DFT results

antipolar orthorhombic (Pbca) HfO2 with Ca on 6.25% of the cation sites and compensating vacancies on 3.12% of the O sites, clamped to the polar phase's (111) plane at 0% biaxial strain, in its own lowest orientation, one quasi-random Hf30Ca2O62 cell
functional: r2SCAN+rVV10
effective coordination number of Ca: 5.8
mean bond length of Ca: 2.310 Å
effective coordination number of Hf: 6.6
mean bond length of Hf: 2.128 Å
effective coordination number of O: 3.4
mean bond length of O: 2.132 Å